Calculated properties

* half-Heusler LiMgP (space group F$\bar{4}$3m, cubic), neutral lithium vacancy (V$_\text{Li}$), under lithium-rich conditions: r2SCAN meta-GGA E$_{form}$ 2.41 eV